Simulation summary

DD-RSH-CAM run on cubic CdS (F4̄3m, No. 216), tantalum substituting for cadmium (Ta_Cd) finished: shortest Ta–S bond length, q = +3 = 2.29 Å, off-centre displacement of the Ta atom at charge +3 = 0.03 Å, shortest Ta–S bond length, q = +2 = 2.35 Å, off-centre displacement of the Ta atom at charge +2 = 0.02 Å